Computed values

With HSE06 (partly with r2SCAN force constants) + T-matrix and Boltzmann transport, we obtain for oxygen-site selenium in monoclinic Ga$_{2}$O$_{3}$ (three-coordinated O site next to two octahedral Ga, defect charge +2, Se relaxed away from the ideal site, carrier scattering omitted, defect concentration 1×10²⁰ cm⁻³) (remark: the same calculation in r2SCAN missed its lab check on dopants that give free carriers; the defect's scattering is probably a little low; the longest shear waves are probably too slow) an avg. phonon-defect scattering rate (ΔIFC only, f = 1 THz) of 1.8 ns⁻¹.